Simulation summary

An O atom (bonded to 1 In and 3 Zn; 3.49 Å from the defect) at an O vacancy holding one H (charge +1; as H on metal; the missing O was bonded to 3 In and 1 Zn; nearest metals In at 2.0 Å, In at 2.4 Å, In at 2.5 Å, Zn at 2.9 Å and In at 3.4 Å) in amorphous In-Ga-Zn oxide (In:Ga:Zn = 5:1:3) was studied in HSE06 on r²SCAN geometries (remark: such values missed their lab check; a learned potential made the glass; the structure isn't a minimum in HSE06), where its oxygen-17 quadrupolar coupling C_Q equals 3.28 MHz.
A ruthenium atom occupying an aluminum lattice site (RuAl) in ScAl<sub>7</sub>N<sub>8</sub> (Cm, monoclinic) (atomically ordered alloy, substitution at the 2a Wyckoff site, 4 neighbouring N atoms, average site–N distance 1.91 Å) was studied in r²SCAN with HSE06 band edges (remark: less sure for a partly filled d or f shell; the host's gap may be too narrow), where its ε(2+/+) − E<sub>v</sub> equals 1.36 eV, its E<sub>c</sub> − ε(2+/+) equals 3.98 eV, its ε(+/0) − E<sub>v</sub> equals 2.75 eV, its donor ionization energy (+/0) equals 2.60 eV, its acceptor ionization energy (0/−) equals 3.56 eV and its E<sub>c</sub> − ε(0/−) equals 1.78 eV.
Within CCSD(T)//ωB97X-D3(BJ), gaseous H2S2 (name: disulfane) (remark: not checked against measurements) is found to have a vertical detachment energy of the anion of 2.04 eV.
The reaction O-H* + MoCl5 → O-MoCl4* + HCl at a full inhibitor layer of (dimethylamino)trimethylsilane (bound by SiMe3(NMe2) + H* → SiC3H9* + C2H7N; 2.8 per nm²) on a-SiO<sub>2</sub> (4.1 OH/nm²) (A = 1.45 nm² per cell) was studied in r²SCAN+rVV10 (remark: an unconfirmed saddle; one patch of a glass that a learned potential made; the slab has a lower form), where its atoms-in-molecules (AIM) charge of the reacting O atom at the transition state equals -1.35 e, its atoms-in-molecules (AIM) charge of the reacting H atom at the transition state equals 0.48 e, its atoms-in-molecules (AIM) charge of the reacting Mo atom at the transition state equals 2.19 e and its atoms-in-molecules (AIM) charge of the reacting Cl atom at the transition state equals -0.45 e.
The reaction C2H2(g) → C2H2* (addition to dangling bonds; one C atom bonds to each site) at an atom of a step's edge and a top atom bonded to it (bare C and bare Si) on otherwise H-covered 4H-SiC(0001) with bilayer steps (2.62 nm² cell) was studied in transition-state theory on r²SCAN+rVV10 (remark: this method missed its lab check on barriers), where its log10 of the rate in s⁻¹ per unoccupied site for gas-phase reactant at 1 Torr crossing the barrier at 1100 °C equals 4.6, its log10 of the rate in s⁻¹ per unoccupied site for gas-phase reactant at 1 Torr crossing the barrier at 1350 °C equals 4.4, its log10 of the rate in s⁻¹ per unoccupied site for gas-phase reactant at 1 Torr crossing the barrier at 1600 °C equals 4.3, its log10 of the surface reaction rate constant in s⁻¹, starting from the adsorbed state, at 1100 °C equals 12.1, its log10 of the surface reaction rate constant in s⁻¹, starting from the adsorbed state, at 1350 °C equals 12.1 and its log10 of the surface reaction rate constant in s⁻¹, starting from the adsorbed state, at 1600 °C equals 12.1.
Within ωB97X-D3(BJ), gaseous TiF4(NMe3)⁻ (doublet, anion of: tetrafluoro(trimethylamine)titanium) is found to have a maximum F-Ti-N angle of 175 deg.
Within LAK on r²SCAN geometries, an O atom (bonded to 3 Ga; 2.70 Å from the defect) at an O vacancy (charge +2; the missing O was bonded to 2 In and 1 Zn; nearest metals In at 2.2 Å, Ga at 2.4 Å, Zn at 2.7 Å, Ga at 3.0 Å and In at 3.0 Å) in amorphous InGaZnO<sub>4</sub> (remark: such values missed their lab check; a learned potential made the glass) is found to have an oxygen-17 quadrupolar coupling C_Q of 4.73 MHz.
Within ωB97M-V//ωB97X-D3(BJ), the gas-phase dissociation AlBr3(SMe2)⁻ (in loosely held pieces) → AlBr2(SMe2) + Br⁻ (remark: not checked against measurements) is found to have a dissociation energy at 0 K of 2.46 eV.